Computed values

According to PBE, the (110) face of SnSi₂ (space group I4/mmm) (slab thickness = 11.8 Å) (remark: doubtful: it includes the strain energy of another functional's geometry) has a surface energy of 0.52 J/m².

At the PBEsol level, the Si_As defect in AlGaAsSb (space group R3m) (sublattice concentration 1/7) shows an energy of substitution of 1.31 eV.